intermediate 2 of the F⁻-induced Zr-O bond cleavage of Zr(OH)3-OZr(OH)3, a cluster model of ZrO2, in water, 2 further explicit waters, etchant at 1 mol/L, a path on which the metal first binds the new group; at this point: with the bond whole and a new group other than water on the metal by B3LYP-D4/C-PCM -> Zr-O distance (bond to the leaving group) 2.186 Å, Zr-F distance (new bond) 2.041 Å, angle between the new bond and the bond to the leaving group 84 degrees